compound; symmetry; system; method; remark; result
Bi₂InSbTe₆; -; two-dimensional (2D) nanosheet; PBE; doubtful; EA 4.88 eV
Y₃ICl₂; -; two-dimensional (2D) nanosheet; r2SCAN; doubtful: the cell and its end members may not have kept one structure; mixing energy relative to isostructural YCl and YI sheets -12.92 meV atom⁻¹
orthorhombic SnGe₃Si₂N₈; Imm2; neutral Sn_Si center, 28-atom host supercell, chemical potentials taken from the elemental phases; MACE-MPA-0 (machine-learned potential); -; E_f 3.11 eV
triclinic NaAgCo₂O₄; P1̄; -; PBEsol; doubtful: it relaxed to a cell whose proportions differ from the given one's by over 8%; me* 0.69 m₀